Q: What does DLPNO-CCSD(T)/CBS//B3LYP-D4 plus ωB97M-V/SMD solvation give for the splitting of the silicon–chlorine bond of Si(SiH3)3–Cl (a cluster mimicking silicon etched with a halogen) by HF2⁻ in water (3 further explicit waters, etchant at 1 mol/L, associative path) (remark: this method missed its lab check; the change with temperature is unreliable)?
A: The decadic logarithm of the Eyring–Polanyi rate per bond in s⁻¹ at 80 °C with etchant at 1 mol dm⁻³ is 7.8.

Q: What does HSE06 ΔSCF on r2SCAN+rVV10 geometries give for a C atom (bonded to N and 2 C; C-N 1.37 Å, C-C 1.40 to 1.41 Å) of intact adsorbed benzotriazole on (-111)-oriented monoclinic ZrO2 after surface hydroxylation (4.5 × 10¹⁴ OH/cm² in bridging sites) (coverage 0.75 per nm²) (remark: its lab check passed, but had no case like this; at best metastable, as a reacted form is lower; a bond of the surface opens)?
A: The C 1s binding energy (referenced to the vacuum level of the adsorbate-free surface, calibrated to one measured line) is 290.64 eV.

Q: What does r²SCAN give for a free-standing 1.21 nm diameter [110] nanowire of Ru2Al3 (I4/mmm) (37 atoms per repeat, as Al22Ru15) (remark: magnetic here, unlike the bulk, perhaps spuriously; functionals differ widely on its moments)?
A: The highest atom-resolved magnetic moment is 1.16 Bohr magnetons, the lowest site magnetic moment (largest moment taken as positive) is -0.03 Bohr magnetons and the summed site magnetic moments Σm_i per 37-atom cell is 1.59 Bohr magnetons.

Q: What does DD-r2SCAN give for the (Be_Ga–Fe_Ga) defect complex in wurtzite GaN (in its lowest form at each charge) (remark: not checked against measurements)?
A: The lowest principal value of the elastic dipole tensor for q = +1, E_F = E_VBM (positive = expansive) is -8.8 eV, the middle principal elastic dipole moment at charge +1, Fermi level at VBM (sign convention: positive expands the crystal) is -4.1 eV and the elastic dipole tensor, max. principal value (q = +1, E_F at VBM, > 0 for expansion) is -1.2 eV.